formula, space group, functional, unit cell dimension a [Å], unit-cell edge length b [Å], c-axis lattice parameter [Å], theoretical density [g/cm³], mean nearest-neighbor separation [Å], smallest interatomic separation [Å]
Cu2SiS2Se, #44, HSE06 hybrid DFT, 3.734, 11.11, 5.452, 4.378, 2.205, 2.092